Compound	System	Method	Remark	Result
distorted form of the adsorbate-free c-TaN(100) surface	surface N atom (bonded to 5 Ta, and to Mg of the adsorbate; 0.5 Å below the adsorbate-free surface's top heavy atom) beside intact adsorbed MgCp2, coverage 0.65 per nm²	PBEsol ΔSCF on r2SCAN+rVV10 geometries	its lab check passed, but had no case like this; the thin slab distorts; the surface is metastable, as it has a lower form; partly dissociated, with a bond stretched by over 18%; the slab is probably too thin, so it may be 0.4 eV off	binding energy of the N 1s photoemission line (zero at the Fermi level, calibrated using one measured line) 397.79 eV; nitrogen 1s core-electron binding energy shift (ΔCEBE) from the same level in the substrate -0.85 eV
β-Si3N4 (0001) facet functionalized with NH2 at 6.0/nm² and NH at 6.0/nm²	N atom (in Cl2H3N2Si; bonded to 2 H and N; accepting an H bond from N, donating an H bond to N) of the adsorbed product of the step N-SiCl3* + N2H4 → N-SiCl2(NHNH2)* + HCl (earlier: SiCl4 binds at N-H and loses Cl as HCl), coverage 0.67 per nm²	HSE06 ΔSCF on r2SCAN+rVV10 geometries	its lab check passed, but had no case like this; the product may have lower forms	N 1s binding energy (referenced to the vacuum level of the adsorbate-free surface, calibrated to one measured line) 404.51 eV; nitrogen 1s core-electron binding energy shift (ΔCEBE) from the same level in the substrate 4.07 eV
bare InP(110) surface	N atom (in H3N2; bonded to H and N, and to In of the surface) of the adsorbed product of the step N2H4 → NHNH2* + H* (N2H4 dissociates at a bond to H), coverage 0.68 per nm²	r2SCAN ΔSCF on r2SCAN+rVV10 geometries	its lab check passed, but had no case like this; the product may have lower forms	N 1s binding energy (referenced to the vacuum level of the adsorbate-free surface, calibrated to one measured line) 402.66 eV
F-terminated amorphous HfO2 (6.7 F nm⁻²)	N atom (bonded to 2 C and Hf, and to Hf of the surface; one of 2 alike) of intact adsorbed Hf(NMe2)4, coverage 0.84 per nm²	PBEsol ΔSCF on r2SCAN+rVV10 geometries	its lab check passed, but had no case like this; one small patch, and a learned potential made the glass; the surface is metastable, as it has a lower form	N 1s binding energy (referenced to the vacuum level of the adsorbate-free surface, calibrated to one measured line) 404.22 eV
adsorbate-free β-Ga2O3(010)	N atom (in C2H6N; bonded to 2 C, and to 2 Ga of the surface) of reacted SiMe2(NMe2)2 (split into C4H12NSi (on Ga and O) and C2H6N (on Ga)), coverage 0.73 per nm²	PBEsol ΔSCF on r2SCAN+rVV10 geometries	its lab check passed, but had no case like this; the surface is metastable, as it has a lower form; other products may be lower	N 1s binding energy (referenced to the vacuum level of the adsorbate-free surface, calibrated to one measured line) 405.15 eV
TiN(111) with NH adsorbed at 100% of the lattice positions that the next N atoms would occupy	surface N atom (bonded to 3 Ti; accepting an H bond from N; 0.1 Å above the adsorbate-free surface's top heavy atom) beside reacted NF3 (split into F2HN (with H from the slab, with no bond to the surface) and F (on Ti)), coverage 1.08 per nm²	PBEsol ΔSCF on r2SCAN+rVV10 geometries	its lab check passed, but had no case like this; an idealized termination; other products may be lower	binding energy of the N 1s photoemission line (zero at the Fermi level, calibrated using one measured line) 396.07 eV; nitrogen 1s core-electron binding energy shift (ΔCEBE) from the same level in the substrate -1.36 eV
Si(100)-(2×1), with one NH2 and one H on each dimer, and every NH2 on the same side of the row	surface N atom (bonded to 2 H and Si, and to Si of the adsorbate; 0.1 Å above the adsorbate-free surface's top heavy atom) beside intact adsorbed SiF4, coverage 0.85 per nm²	r2SCAN ΔSCF on r2SCAN+rVV10 geometries	its lab check passed, but had no case like this	N 1s binding energy (referenced to the vacuum level of the adsorbate-free surface, calibrated to one measured line) 403.84 eV
monoclinic HfO2(010) between TiN(001) electrodes	N atom (bonded to 1 N at 1.40 Å and 4 Ti at 1.99 to 2.13 Å; 2.5 Å from the defect's centre; 0.3 Å into the electrode from the electrode's outer plane) at interstitial O (2.3 Å into the electrode from the electrode's outer plane) in a stack	r2SCAN ΔSCF	atoms' shifts narrowly missed their lab check; one small model of the interface; the stack has a lower, rebuilt form; includes a wider rearrangement of the stack; atoms move off their sites	N 1s CEBE (zero at E_F, scale calibrated to one measured line) 398.03 eV; N 1s BE shift vs. the mean BE inside the defect-free electrode 1.00 eV
a-Al2O3/a-InGaZnO4 stack	added N atom (bonded to 1 N at 1.56 Å, 2 Al at 1.90 to 2.02 Å and 1 Zn at 2.15 Å; 1.1 Å into the amorphous Al2O3 from the interface) at an O vacancy with 2 N in place of 2 O beside it (charge +2; 0.6 Å into the amorphous Al2O3 from the interface) in a stack	HSE06 ΔSCF	atoms' shifts narrowly missed their lab check; one small model of the interface; includes a wider rearrangement of the stack; an unsure alignment; atoms move off their sites	core-level N 1s binding energy (on a scale that puts the mean O 1s line of the amorphous Al2O3 at 531 eV, calibrated to one measured line of each element) 398.05 eV
clean Cu(111)	N atom (bonded to 2 C and Zr; N-C 1.45 Å, N-Zr 2.06 Å) of intact adsorbed Zr(NEtMe)4, coverage 0.67 per nm²	r2SCAN ΔSCF on r2SCAN+rVV10 geometries	its lab check passed, but had no case like this	binding energy of the N 1s photoemission line (zero at the Fermi level, calibrated using one measured line) 397.82 eV
clean W(110)	N atom (bonded to 2 C and Sn, and to W of the surface; one of 2 alike) of intact adsorbed Sn(NMe2)4, coverage 0.88 per nm²	PBEsol ΔSCF on r2SCAN+rVV10 geometries	its lab check passed, but had no case like this; at best metastable, as a reacted form is lower	binding energy of the N 1s photoemission line (zero at the Fermi level, calibrated using one measured line) 398.27 eV
amorphous SiO2 with 4.1 F per nm²	N atom (bonded to 2 C and Hf, and to Si of the surface) of intact adsorbed Hf(NEt2)4, coverage 0.69 per nm²	PBEsol ΔSCF on r2SCAN+rVV10 geometries	its lab check passed, but had no case like this; one small patch, and a learned potential made the glass; the surface is metastable, as it has a lower form	N 1s binding energy (referenced to the vacuum level of the adsorbate-free surface, calibrated to one measured line) 404.85 eV
amorphous Al2O3 with a surface OH density of 7.2 nm⁻²	N atom (in a molecule with no bond to the surface; bonded to 3 Si) of intact adsorbed trisilylamine, coverage 0.90 per nm²	r2SCAN ΔSCF on r2SCAN+rVV10 geometries	its lab check passed, but had no case like this; one small patch, and a learned potential made the glass; the surface is metastable, as it has a lower form	N 1s binding energy (referenced to the vacuum level of the adsorbate-free surface, calibrated to one measured line) 402.61 eV
amorphous SiO2 on amorphous InGaZnO4	added N atom (bonded to 1 Si at 1.70 Å, 2 Zn at 1.95 to 2.18 Å and 1 In at 2.15 Å; 0.2 Å into the amorphous InGaZnO4 from the interface) at an O vacancy with 2 N in place of 2 O beside it (charge +2; 1.1 Å into the amorphous InGaZnO4 from the interface) in a stack	PBEsol ΔSCF on HSE06 geometries	atoms' shifts narrowly missed their lab check; one small model of the interface; includes a wider rearrangement of the stack; an unsure alignment	N 1s BE vs. amorphous InGaZnO4 VBM (calibrated to one measured line) 395.13 eV
bare MgO(100) surface	N atom (bonded to 2 C and Si, and to Mg of the surface) of intact adsorbed SiH3(NMe2), coverage 0.71 per nm²	PBEsol ΔSCF on r2SCAN+rVV10 geometries	its lab check passed, but had no case like this	N 1s binding energy (referenced to the vacuum level of the adsorbate-free surface, calibrated to one measured line) 403.20 eV
dimerized Ge(100) (2×1) with a monolayer of H, one on each dimer atom	N atom (in C9H17N2Zr; bonded to 2 C and Zr; one of 2 alike) of the adsorbed product of the step Ge-H* + ZrCp(NMe2)3 → Ge-Zr(C5H5)(NMe2)2* + HNMe2, coverage 0.78 per nm²	PBEsol ΔSCF on r2SCAN+rVV10 geometries	its lab check passed, but had no case like this; the product may have lower forms	N 1s binding energy (referenced to the vacuum level of the adsorbate-free surface, calibrated to one measured line) 402.86 eV
bare NiAl(110)	N atom (in a molecule with no bond to the surface; bonded to 2 C and Ta; N-C 1.45 Å, N-Ta 1.97 Å) of intact adsorbed Ta(NMe2)5, coverage 1.08 per nm²	PBEsol ΔSCF on r2SCAN+rVV10 geometries	its lab check passed, but had no case like this; the hole is probably overscreened in this small cell; a charge-transfer final state, so the main line may lie higher	binding energy of the N 1s photoemission line (zero at the Fermi level, calibrated using one measured line) 398.87 eV
pristine (010) facet of Pnma NiSi (smallest lattice constant b)	N atom (bonded to 2 C and Ta, and to Ni of the surface) of intact adsorbed Ta(NtBu)(NEt2)3, coverage 0.44 per nm²	r2SCAN ΔSCF on r2SCAN+rVV10 geometries	its lab check passed, but had no case like this; the thin slab distorts; the surface is metastable, as it has a lower form	binding energy of the N 1s photoemission line (zero at the Fermi level, calibrated using one measured line) 398.48 eV
(100)-oriented Si0.5Ge0.5 with a bare surface (tilted dimers, p(2×2) superstructure)	N atom (in N2, which has no bond to the surface; bonded to N; one of 2 alike) of reacted N2O (split into N2 (with no bond to the surface) and O (on Si)), coverage 0.82 per nm²	HSE06 ΔSCF on r2SCAN+rVV10 geometries	one random arrangement of the alloy; other products may be lower; less sure, as electrons probably drifted into a level that the hole pulls down; a charge-transfer final state, so the main line may lie higher	N 1s binding energy (referenced to the vacuum level of the adsorbate-free surface, calibrated to one measured line) 406.40 eV
bare GaAs(110) surface	N atom (bonded to 2 C and Hf, and to Ga of the surface; one of 2 alike) of intact adsorbed Hf(NMe2)4, coverage 0.74 per nm²	r2SCAN ΔSCF on r2SCAN+rVV10 geometries	its lab check passed, but had no case like this	N 1s binding energy (referenced to the vacuum level of the adsorbate-free surface, calibrated to one measured line) 403.73 eV
ZnO(10-10) (wurtzite, clean surface)	N atom (in C4H13N2Si; bonded to 2 C and Si) of the adsorbed product of the step SiH(NMe2)3 → SiH(NMe2)2* + NMe2*, coverage 0.75 per nm²	r2SCAN ΔSCF on r2SCAN+rVV10 geometries	its lab check passed, but had no case like this; the product may have lower forms	N 1s binding energy (referenced to the vacuum level of the adsorbate-free surface, calibrated to one measured line) 404.54 eV
clean C54-TiSi2(001)	N atom (bonded to 2 Si and 2 Ti of the surface) of reacted Co(CO)3(NO) (split into C3CoO3 (on Si and Ti), N (on Si and Ti) and O (on Si and Ti)), coverage 0.64 per nm²	RPBE ΔSCF on r2SCAN+rVV10 geometries	its lab check passed, but had no case like this; the thin slab distorts; the surface is metastable, as it has a lower form; other products may be lower	binding energy of the N 1s photoemission line (zero at the Fermi level, calibrated using one measured line) 396.84 eV
hydroxyl-covered hexagonal La2O3(0001) bearing 10.0 OH groups per square nanometer	N atom (in C4H13N2OTi; bonded to 2 C and Ti; one of 2 alike) of the adsorbed product of the step O-Ti(NMe2)3* + H2O → O-Ti(NMe2)2(OH)* + HNMe2 (earlier: Ti(NMe2)4 binds at O-H and loses NMe2 as HNMe2), coverage 0.83 per nm²	r2SCAN ΔSCF on r2SCAN+rVV10 geometries	its lab check passed, but had no case like this; one of several forms of this termination; the surface is metastable, as it has a lower form; the product may have lower forms; a little less sure, as it converged slowly	N 1s binding energy (referenced to the vacuum level of the adsorbate-free surface, calibrated to one measured line) 401.27 eV
clean (111) facet of bixbyite-structured In2O3	N atom (bonded to 2 H and C, and to In of the surface; donating an H bond to O) of intact adsorbed aniline, coverage 0.56 per nm²	HSE06 ΔSCF on r2SCAN+rVV10 geometries	-	N 1s binding energy (referenced to the vacuum level of the adsorbate-free surface, calibrated to one measured line) 405.45 eV
bare GaN(10-10) surface	surface N atom (bonded to 3 Ga, and to Mg of the adsorbate; level with the adsorbate-free surface's top heavy atom) beside intact adsorbed MgCp2, coverage 1.01 per nm²	HSE06 ΔSCF on r2SCAN+rVV10 geometries	its lab check passed, but had no case like this; partly dissociated, with a bond stretched by over 18%	N 1s binding energy (referenced to the vacuum level of the adsorbate-free surface, calibrated to one measured line) 401.33 eV; nitrogen 1s core-electron binding energy shift (ΔCEBE) from the same level in the substrate -0.46 eV
clean Ir(111)	N atom (in C2H5N; bonded to 2 C, and to 2 Ir of the surface) of the adsorbed product of the step NMe2* → MeN=CH2* + H* (earlier: NMe2 is adsorbed alone), coverage 0.98 per nm²	PBEsol ΔSCF on r2SCAN+rVV10 geometries	its lab check passed, but had no case like this; the product may have lower forms	binding energy of the N 1s photoemission line (zero at the Fermi level, calibrated using one measured line) 398.79 eV
hydroxylated (001) face of anatase-phase TiO2 bearing 4.7 terminal OH groups per square nanometer	N atom (bonded to H, C and N; donating an H bond to O) of intact adsorbed 1,2,4-triazole, coverage 0.78 per nm²	PBEsol ΔSCF on r2SCAN+rVV10 geometries	the real surface's full reconstruction is left out	N 1s binding energy (referenced to the vacuum level of the adsorbate-free surface, calibrated to one measured line) 406.85 eV
amorphous InGaZnO4 with a surface OH density of 6.9 nm⁻²	N atom (in C7H11NZr; bonded to 2 C and Zr, and to Ga of the surface) of the adsorbed product of the step O-H* + O-Zr(C5H5)(NMe2)2* → (O)2Zr(C5H5)(NMe2)* + HNMe2 (earlier: ZrCp(NMe2)3 binds at O-H and loses NMe2 as HNMe2), coverage 0.86 per nm²	r2SCAN ΔSCF on r2SCAN+rVV10 geometries	its lab check passed, but had no case like this; one small patch, and a learned potential made the glass; the surface is metastable, as it has a lower form; the product may have lower forms	N 1s binding energy (referenced to the vacuum level of the adsorbate-free surface, calibrated to one measured line) 403.97 eV
hydroxylated monoclinic ZrO2(001) surface (7.5 bridging OH/nm²)	N atom (in C6H18N3Zr; bonded to 2 C and Zr; one of 2 alike) of the adsorbed product of the step O-H* + Zr(NMe2)4 → O-Zr(NMe2)3* + HNMe2, coverage 0.93 per nm²	PBEsol ΔSCF on r2SCAN+rVV10 geometries	its lab check passed, but had no case like this; the product may have lower forms	N 1s binding energy (referenced to the vacuum level of the adsorbate-free surface, calibrated to one measured line) 402.52 eV
a-Al2O3/a-In3GaZn2O8 stack	added N atom (bonded to 4 Al at 1.80 to 1.99 Å; 5.3 Å into the amorphous Al2O3 from the interface) at an O vacancy with added N (charge -1; 5.3 Å into the amorphous Al2O3 from the interface) in a stack	PBEsol ΔSCF on HSE06 geometries	atoms' shifts narrowly missed their lab check; one small model of the interface	core-level N 1s binding energy (on a scale that puts the mean O 1s line of the amorphous Al2O3 at 531 eV, calibrated to one measured line of each element) 395.20 eV
bare InAs(110) surface	N atom (in H3N2; bonded to 2 H and N, and to In of the surface) of the adsorbed product of the step N2H4 → NHNH2* + H* (N2H4 dissociates at a bond to H), coverage 0.64 per nm²	r2SCAN ΔSCF on r2SCAN+rVV10 geometries	its lab check passed, but had no case like this; the product may have lower forms	N 1s binding energy (referenced to the vacuum level of the adsorbate-free surface, calibrated to one measured line) 404.78 eV
m-HfO2(010) sandwiched by W(110) electrodes	added N atom (bonded to 3 W at 2.10 to 2.19 Å and 2 Hf at 2.13 to 2.39 Å; 1.5 Å outside the electrode's outer plane) at N on O's site (1.5 Å outside the electrode's outer plane) in a stack	LAK ΔSCF on r2SCAN geometries	atoms' shifts narrowly missed their lab check; one small model of the interface; atoms move off their sites; the oxide's binding energies are probably too high	N 1s CEBE (zero at E_F, scale calibrated to one measured line) 396.99 eV